Simulation summary

HSE06 on r²SCAN geometries gives a Ga atom (bonded to 4 O; 3.49 Å from the defect) at interstitial H (charge +1; as a hydroxyl; nearest metals Ga at 2.4 Å, Ga at 2.6 Å, In at 2.7 Å, In at 2.8 Å and In at 2.8 Å) in non-crystalline InGaZnO<sub>4</sub> (remark: such values missed their lab check; a learned potential made the glass) a quadrupole coupling C_Q of ⁷¹Ga of 19.1 MHz.